{"compound": "4H-SiC", "system": "yttrium substituting for carbon (YC), 4H polytype, C k site, charge state +3, off-site Y resembling an interstitial-vacancy pair, free-carrier scattering neglected, directionally averaged", "method": "PBEsol (partly with r2SCAN force constants) + T-matrix and Boltzmann transport", "remark": "the same calculation in r2SCAN missed its lab check on dopants that give free carriers; the defect's scattering is probably a little low; from a small supercell, whose images affect the defect strongly; sensitive to a small gap between the defect's levels", "defect density required to reduce the lattice thermal conductivity by 10% at 300 K [cm^-3]": 1.1e+18, "defect density required to reduce the lattice thermal conductivity by 50% at 300 K [cm^-3]": 2e+19}